Calculated properties

## KTaO<sub>3</sub> (No. 65)
PBEsol results
energy difference ΔE with respect to the Pm-3m phase: 40.15 meV/atom

## D019 Ti3In (P63/mmc)
PET-OMat-S (machine-learned potential) results
energy difference ΔE with respect to the Pm-3m phase: -5.64 meV/atom

## LuF<sub>3</sub> (No. 164)
r2SCAN results
energy difference ΔE with respect to the Pm-3m phase: -14.04 meV/atom